formula; space group; case; theory; remark; mean electron effective mass [electron masses]; experiment
α-quartz germanium dioxide; P3_121; -; MN12-SX; -; 0.44; -
C6H5FN2; P-1; -; rVV10; doubtful; 5.23; -
C4Cl3CoO4Si; R3; under uniaxial strain of -0.75% in the [11-20] direction; r2SCAN+D3(BJ); -; 6.57; -
Ba5BiAsO2; Cm; -; GGA-PBEsol; -; 0.72; -
ramsdellite TiO2; Pnma; +3% uniaxial strain along [010], other dimensions held; HSE; -; 2.46; unstrained TiO2 (anatase, I41/amd): electron mass 1 m_e (smallest effective mass, slightly oxygen-deficient)
MgHfO3 (magnesium hafnate); P4mm; -; r2SCAN+D3(BJ); -; 0.42; -
Cs2KMoBr6; Fm-3m; -; r2SCAN+rVV10; doubtful; 1.64; -
Tl2SnBr6; Fm-3m; lattice parameters set to Tl2SnCl6 values; r²SCAN; -; 0.22; -
zinc-blende indium phosphide; F-43m; +4.5% shear deformation between [001] and [110]; TASK; -; 0.11; unstrained InP (cubic, F-43m): electron mass 0.08 m_e
C5H5ClIP; P2_1/m; -; rVV10; doubtful; 1.96; -
Na2SrSe2; P-3m1; (11-20) plane strained biaxially by +2%; WC; -; 0.21; -
Pb2Cd2S3Te; R3m; -; r²SCAN; -; 0.75; -
LiCN (lithium cyanide); Pnma; +3.6% shear deformation between [001] and [010]; r²SCAN; -; 1.08; -
C6H10S2; P2_1/c; (001) plane strained biaxially by -0.75%; r2SCAN+rVV10; doubtful; 0.79; -
C6F8O4; P-1; -; rVV10; doubtful; 5.25; -
Al3GaNPAs2; Cm; -; LAK; -; 0.23; -
BaMg3O4; Cmmm; -; vdW-DF2; -; 0.27; -
MgGeO3 (magnesium metagermanate); P2_1/m; under uniaxial strain of +3% in the [010] direction; rev-vdW-DF2; -; 0.36; -
tellurite (tellurium dioxide); -; under uniaxial strain of +0.8% in the [001] direction; rev-vdW-DF2; -; 0.51; -
C12H14N4O6Zn; P-1; -; rVV10; -; 1.88; -
HfSiO4; I41/amd; -0.5% uniaxial strain along [001]; GAM; doubtful; 3.69; -
CSe2 (carbon diselenide); P4_2/mnm; -; r2SCAN+D4; -; 1.13; -
RbLiMoO4 (rubidium lithium molybdate); P31c; (0001) plane strained biaxially by +0.5%; r²SCAN; doubtful; 4.38; -
scheelite-type lead tungstate; I4_1/a; +1% strain along [001], no Poisson relaxation; GGA-PBEsol; -; 0.97; -